Calculated properties

orthorhombic Pt4Au5P (space group Cmcm)
functional: DFT-r2SCAN
E_f: -0.14 eV per atom

Sc3Ni20P6 (space group Fm-3m)
functional: PBEsol+DMFT at 600 K with a fixed double counting, paramagnetic
paramagnetic DMFT band gap: 0.0 eV
m*/m_band (DMFT): 1.30
γ per formula unit (DMFT): 45.6 mJ/(mol K²)
maximum instantaneous local moment along a single axis (DMFT): 0.99 μ_B
maximum persistent local magnetic moment along one axis in the paramagnetic state (DMFT): 0.06 μ_B